First-principles data

Crystal	Case	Method	Remark	Onset of the O K-edge absorption (where the cross-section reaches 0.25 Mb) [eV]	Centroid of the O K-edge absorption (over 528 to 548 eV) [eV]	Peak energy of the O K-edge absorption (1st of 3 peaks) [eV]	Peak energy of the O K-edge absorption (2nd of 3 peaks) [eV]	Peak energy of the O K-edge absorption (3rd of 3 peaks) [eV]
low-density a-InGaZnO4 (ρ = 5.53 g/cm³)	O atom (of a hydroxyl; neighbours Ga at 1.98 Å (which has 5 O), Zn at 2.04 Å (5 O), Ga at 2.26 Å (5 O); H at 0.967 Å; 0.97 Å from the defect) at interstitial H (charge +1; as a hydroxyl; nearest metals Zn at 2.4 Å, Ga at 2.6 Å, Ga at 2.6 Å, In at 3.1 Å and Zn at 3.2 Å), broadened by 1 eV, energy scale aligned to the experimental peak of ZnO	r2SCAN with a full core hole	such values missed their lab check; a learned potential made the glass	533.54	539.43	536.8	540.3	545.7